Calculated properties

tetragonal perovskite BaTiO3, Fe-on-Ti substitution; HSE06 (remark: the perfect host is probably unstable at 0 K); nearest-neighbor Fe-O distance (charge state -2) 2.08 angstrom; off-centre displacement of the Fe atom at charge -2 0.08 angstrom
HfO2 (P42/nmc), Fe-on-Hf substitution; HSE06 (remark: this charge state isn't settled); nearest-neighbor Fe-O distance (charge state -2) 2.07 angstrom; off-centre displacement of the Fe atom at charge -2 0.08 angstrom; nearest-neighbor Fe-O distance (charge state -3) 2.00 angstrom; off-centre displacement of the Fe atom at charge -3 0.09 angstrom; nearest-neighbor Fe-O distance (charge state -4) 2.02 angstrom; off-centre displacement of the Fe atom at charge -4 1.16 angstrom